Within r2SCAN on HSE06 geometries, the Mg-Ti pair (Mg_Zr–Ti_Zr) in monoclinic zirconia (charge -1, spin 1/2, about C1 symmetry, nucleus: Zr with 7 O at 2.06 to 2.26 Å, 2.26 Å from the atom with the most spin) (remark: this charge is never the stable one; the isotropic part lacks core polarization; in a test radical the isotropic part was over 25% off the all-electron value) is found to have an axial hyperfine parameter b of ⁹¹Zr (defined by A∥ = a + 2b) of 0.33 MHz.

interstitial H in amorphous In-Si oxide (In:Si = 14:1) (152-atom sample no. 2) was studied in HSE06 (remark: a learned potential made the glass; not checked against measurements; the RPA puts such levels lower in energy), where its (+1/-1) transition level below the conduction band minimum (most stable site for each charge state, hydride only for charge -1) equals -1.34 eV and its CTL (+1/-1) depth from the CBM, most stable site at each charge equals -0.83 eV.

SiH₃N(CH₃)₂(a) → SiH₂N(CH₃)₂(a) + H(a) on Si-terminated Mo₃Si(110) predosed to a coverage of 17.7 Mo atoms/nm² (1.35 nm² cell) was studied in rev-vdW-DF2 (remark: this method missed its lab check on clean surfaces' barriers; it may split as it lands; the saddle is mainly another motion than the bond's breaking), where its E_TS − E_IS, with the adsorbed reactant as initial state equals 0.36 eV.

gaseous AuS (name: gold monosulfide) was studied in G0W0@ωB97X-D3(BJ)//ωB97X-D3(BJ) (remark: not checked against measurements), where its ionisation energy of occupied level 7, counted from the highest, degenerate levels grouped equals 12.7 eV, its ionisation energy of occupied level 8, counted from the highest, degenerate levels grouped equals 13.0 eV, its ionisation energy of occupied level 9, counted from the highest, degenerate levels grouped equals 13.3 eV, its ionisation energy of occupied level 10, counted from the highest, degenerate levels grouped equals 20.5 eV and its ionisation energy of occupied level 11, counted from the highest, degenerate levels grouped equals 21.6 eV.

Within r2SCAN, a Ga atom (bonded to 4 O; 3.62 Å from the defect) at interstitial H (charge +1; as a hydroxyl; nearest metals Ga at 2.6 Å, Ga at 2.6 Å, In at 2.7 Å, Zn at 2.8 Å and Ga at 2.8 Å) in a-In–Ga–Zn–O with cation ratio In:Ga:Zn = 2:3:1 (remark: not checked against measurements; a learned potential made the glass; includes a lasting rearrangement of the glass; without the cell's charged background, about 0.2 eV higher per unit of positive charge; with the core hole its sign may differ) is found to have an initial-state Ga 1s core-level shift (CLS) from the mean Ga binding energy in the defect-free film of 0.16 eV and an initial-state contribution to the Ga 1s binding energy shift, referenced to the same atom with no defect present of 0.04 eV.

Within PBEsol ΔSCF on r2SCAN+rVV10 geometries, a P atom (bonded to 3 Cl) of intact adsorbed PCl3 on OH-terminated m-HfO₂(-111) (terminal OH: 2.3 nm⁻², bridging OH: 2.3 nm⁻²) (coverage 0.76 per nm²) (remark: its lab check passed, but had no case like this; at best metastable, as a reacted form is lower; less sure, as electrons probably drifted into a level that the hole pulls down) is found to have a P 2p3/2 BE (vs. E_vac of the adsorbate-free surface, one-point calibration to experiment) of 138.61 eV.

The P-P pair (P_Si–P_Si) in hafnium silicate (HfSiO₄) (I4₁/amd) (charge -1, spin 1/2, about C1 symmetry, nucleus: Hf with 8 O at 2.11 to 2.34 Å, 3.78 Å from the atom with the most spin) was studied in HSE06 (remark: this charge is never the stable one), where its ∫(ρ↑ − ρ↓) dV over the atom's Voronoi cell equals 0.018 electrons, its atomic p spin population ρ_p (PAW sphere) equals 0.001 electrons and its d-projected spin magnetization within the atom's PAW sphere equals 0.017 electrons.

the reactant adduct in the vapor-phase protolysis step Nb(CH₃)₃Cl₂ + CH₃OH → Nb(CH₃O)(CH₃)₂Cl₂ + CH₄ (singlet) was studied in r2SCAN-D4//ωB97X-D3(BJ) (remark: not checked against measurements), where its ΔH(298 K) relative to separated reactants equals -24.9 kJ mol⁻¹.

Within HSE06, the Sn-F pair (Sn_Si–Fᵢ) in α-quartz silica (in its lowest form at each charge) (remark: not checked against measurements) is found to have a lowest eigenvalue of the elastic dipole tensor in charge state -1, with the Fermi level at the VBM (positive for lattice expansion) of 2.6 eV, a middle eigenvalue of the elastic dipole tensor, charge state -1, E_F at the valence band maximum (positive for lattice expansion) of 6.3 eV and a maximum eigenvalue of the elastic dipole tensor P_ij for q = -1 and E_F = E_VBM (positive = expansive) of 14.1 eV.

Within rev-vdW-DF2, the reaction Ru(Me-amd)2(CO)2* → Ru(Me-amd)(CO)2* + Me-amd* on Ru(0001) precovered with 1.3 Me-amd per nm² (1.59 nm² cell, Me-amd: N,N'-dimethylacetamidinate) (remark: this method missed its lab check on clean surfaces' barriers; the search may have missed a lower arrangement of the layer; the clean surface was searched harder than the layer; it binds differently on the clean surface) is found to have a coverage-induced shift of the transition-state energy from its clean-surface value, both relative to the gas phase of 0.55 eV.

The 18 In atoms in a-In–Ga–Zn–O with cation ratio In:Ga:Zn = 1:2:1 (defect-free, quenched sample 7) was studied in r2SCAN (remark: not checked against measurements; a learned potential made the glass), where its initial-state σ(ΔE_B) of In 1s across atoms equals 0.36 eV, its lowest In 1s binding energy relative to the mean over In atoms (initial state) equals -0.48 eV and its max. initial-state In 1s BE shift (vs. the mean of these In atoms) equals 0.70 eV.

The Al-B pair (Al_Si–B_Si) in beta-silicon nitride (P6₃/m) (charge -1, spin 1/2, about Cs symmetry, nucleus: B with 4 N at 1.59 to 1.63 Å, part of the defect, 1.63 Å from the atom with the most spin) was studied in HSE06 (remark: in a test radical the isotropic part was over 25% off the all-electron value), where its principal ¹¹B hyperfine coupling constant of smallest magnitude equals -14.3 MHz, its intermediate-magnitude principal value of the ¹¹B hyperfine tensor equals -20.2 MHz, its largest-magnitude principal value of A(¹¹B) equals -21.4 MHz and its core contribution to A_iso(¹¹B) equals 2.01 MHz.

the gas-phase dissociative ionization e⁻ + Cu(allyl)2 → Cu(allyl) + allyl⁺ + 2 e⁻ was studied in CCSD(T)//ωB97X-D3(BJ) (remark: not checked against measurements), where its thermodynamic threshold energy at 0 K equals 9.77 eV.

the reaction Ni(CH2CHCH2)(Cp)* → Ni(Cp)* + CH2CHCH2* on Ni-terminated δ-Ni2Si(100) (axes b < a < c) precovered with 3.8 Cl per nm² (1.05 nm² cell) was studied in r2SCAN+rVV10//rev-vdW-DF2 (remark: the same calculation in rev-vdW-DF2 missed its lab check on clean surfaces' barriers; the barrier may be too high, as the path starts above the reactants' lowest state; the layer rearranges into a higher form than its reference, and a lower one may exist; the clean surface's value is doubtful), where its coverage-induced shift of the transition-state energy from its clean-surface value, both relative to the gas phase equals 1.27 eV.

a V_O–N complex near the a-Al₂O₃/β-Ga₂O₃(-201) interface (0.7 Å into the amorphous Al2O3 from interface 2) was studied in HISS (remark: one site in one model; shallow levels aren't counted; includes a wider rearrangement of the stack; a more oxidized form may be more stable), where its equilibrium charge state for E_F at E_V of β-Ga₂O₃ equals 5 e and its lowest-formation-energy charge state, E_F at CBM of β-Ga₂O₃ equals -1 e.

Within optB86b-vdW on r2SCAN geometries, Ir solute in tungsten carbide (WC) (P-6m2) (rich limits set by the pure elements or spontaneous vacancies, ignoring other compounds) (remark: the same calculation in r2SCAN missed its lab check) is found to have an activation energy for W-vacancy-mediated diffusion at equilibrium under W-rich conditions, referenced to the most stable site of 10.08 eV and an equilibrium activation energy Q for diffusion via W vacancies in the C-rich limit, measured from its lowest-energy site of 9.59 eV.